Calculated properties

wurtzite GaN in P63mc, As on N's site next to a vacancy of Ga, charge -2, spin 1/2, about Cs symmetry, nucleus: As with 3 Ga at 2.36 to 2.37 Å, part of the defect and with the most spin
functional: DD-PBE0 on HSE06 geometries
quadrupole coupling eQVzz/h of ⁷⁵As: 163 MHz
net spin on the atom (in its Voronoi cell): 0.335 electrons

corundum-type gallium oxide, As-on-O substitution (As(O)), charge -1, no free-carrier scattering, 1e20 defects/cm³
functional: HSE06 (partly with r2SCAN force constants) + T-matrix and Boltzmann transport
remark: the same calculation in r2SCAN missed its lab check on dopants that give free carriers; the defect's scattering is probably a little low
lattice thermal conductivity at 300 K (perpendicular to c): 9.93 W/(m K)
lattice thermal conductivity at 300 K (along c): 11.0 W/(m K)